{"formula": "tetragonal BaMgRu2Ge2", "sg": "P4mm", "xc": "r2SCAN meta-GGA", "mean Bader charge on barium atoms [e]": 1.18, "mean Bader charge on magnesium atoms [e]": 1.32, "mean Bader charge on ruthenium atoms [e]": -0.79, "mean Bader charge on germanium atoms [e]": -0.46}
{"formula": "tetragonal Hf2Rh2Cu2InAl", "sg": "P-4m2", "xc": "r2SCAN meta-GGA", "mean Bader charge on hafnium atoms [e]": 1.63, "mean Bader charge on rhodium atoms [e]": -1.80, "mean Bader charge on copper atoms [e]": -0.61, "mean Bader charge on indium atoms [e]": 0.14, "mean Bader charge on aluminum atoms [e]": 1.43}